Formula & System & Theory & Remark & Result \\
\hline
cyclo[C(CHCH3)CHCHCHCH] on N-precovered Ir(111) (3.9 N per nm²) & surface cell area 1.03 nm² & r²SCAN+rVV10//rev-vdW-DF2 & the same calculation in rev-vdW-DF2 missed its lab check on clean surfaces & adsorption energy (negative if bound) -3.66 eV; change in adsorption energy from the clean surface (positive if weaker) 0.60 eV \\
Si2H6* on Mo3Si(110) (Si-terminated) with 7.4 Br per nm² pre-adsorbed & surface cell area 1.35 nm² & r²SCAN+rVV10//rev-vdW-DF2 & the same calculation in rev-vdW-DF2 missed its lab check on clean surfaces & adsorption energy (negative if bound) -0.32 eV \\